DFT results

tetragonal ordered Sc₀.₅Al₀.₅N [P4/mmm] by MACE-MPA-0+D3(BJ) (machine-learned potential) → volume 10.0 Å³ per atom
ScTaO4 [C2/c] by DFT-HSE06 → theoretical band gap 5.48 eV
tetragonal BeAg₂GeS₄ [I4̄] by DFT-PBEsol → bulk modulus 76 GPa
rhombohedral RbIrF₆ [R3̄m] by DFT-PBEsol → volume 16.7 Å³ per atom
LiPbIrH6 [F-43m] by SevenNet-0 (machine-learned potential) (remark: doubtful: the cell is unstable against strain in DFT) → bulk modulus 46 GPa
orthorhombic Au₅Ag [Cmmm], -1% strain applied along the [010] axis by DFT-r2SCAN (remark: without LO-TO splitting) → top optical phonon 146 cm⁻¹
WZ GaAs by N12 → energy of formation -0.33 eV per atom [measured: GaAs (F-43m): formation enthalpy = -71 kJ/mol (298 K)]
hexagonal Nb₄B₂SnAs [P6̄m2] by DFT-HSE06 (remark: doubtful: it includes the strain energy of another functional's geometry) → energy of formation -0.71 eV per atom
trigonal Mg₃Hg₂ZnS₆ [P3m1] by DFT-HSE06 → theoretical smallest direct gap 1.579 eV
rhombohedral ordered BaGa₀.₅Al₀.₅ [R3m] by r2SCAN-L (remark: doubtful) → mean Fermi velocity 2.361 10⁵ m/s
MgLaScIn [F-43m] by AM05 → density of states within about 0.2 eV of the Fermi level 0.798 states/eV per atom, mean Fermi velocity 2.586 10⁵ m/s
tetragonal ScAg₂Si₂ [I4/mmm] by PBEsol+U → density of states within about 0.2 eV of the Fermi level 0.268 states/eV per atom